1. substitutional C on the O site near the a-SiO₂/a-InGaZnO₄ interface, model 2, 4.0 Å into the a-InGaZnO₄ from interface 1: HSE06 (remark: one site in one model; one charge is only metastable; includes a wider rearrangement of the stack; an unsure charge correction; this method missed its lab check) (+4/+3) charge transition level above the a-InGaZnO₄ VBM 4.53 eV
2. O_i near the a-Al₂O₃/a-InGaZnO₄ interface, 2.3 Å from interface 1 in a-InGaZnO₄, bonded to 2 O for q = +2 and to 2 Ga + 1 Zn for q = -2: r²SCAN (remark: one site in one model; one charge is only metastable; the glass itself may hold the carrier; the defect moves or rebonds away from this site; the same calculation in HSE06 missed its lab check) (+1/0) charge transition level above the a-InGaZnO₄ VBM -0.07 eV